Calculated properties

According to PBEsol on HSE06 geometries, Au on Si's site next to C on Si's site in diamond cubic Si [Fd-3m] (charge 0, spin 1/2, about Cs symmetry, nucleus: Au with 1 C at 2.23 Å and 3 Si at 2.47 to 2.52 Å, part of the defect, 2.52 Å from the atom with the most spin) has a spin-up minus spin-down electron count in the atom's Voronoi cell of 0.150 electrons.